compound & symmetry & case & theory & energy quantum of the softest of the three localised boron vibrations with the host held fixed [meV] & B LVM energy (middle of 3 modes, fixed host) [meV] & vibrational quantum hν of B in a rigid host (stiffest of three modes) [meV] \\
\hline
trigonal ditantalum nitride & P-31m, trigonal & B$_{\mathrm{i}}$, other low-energy B position, neighbour shell 6 Ta/1 N, with host N displaced from ideal sites, 2.09 Å from the nearest ideal Ta site & r²SCAN & 90 & 90 & 93 \\